DFT results

We ran PBEsol on rescaled r2SCAN geometries on an unsupported 0.71-nm-thick nanosheet with (10-10) faces, made of Ta2N (P-3m1) (8 atomic layers, symmetric Ta termination, as-cut d12 = 0.89 Å to the subsurface Ta layer, T = 300 K, I ∥ [1-210]) (remark: not checked against measurements; functionals differ widely on its moments) and found that its ballistic conductance per unit width is 7.36 G₀/nm, its Sharvin conductance per unit area is 0.807 ×10¹⁵ S/m², its specific ballistic conductance (G/A) divided by its bulk value is 1.17 and its electrical conductivity normalized to the bulk value for the same constant relaxation time is 0.617.
We ran ωB97X-D3(BJ) on the gas-phase abstraction Rh(EtCp)(CO)2 + NH2 → Rh(cyclo[C(CH2CH2)CHCHCHCH])(CO)2 + NH3 and found that its ΔrS(298 K, 1 bar) is 7.5 J/(mol K) and its zero-point energy correction to the reaction enthalpy is 0.0 kJ mol⁻¹.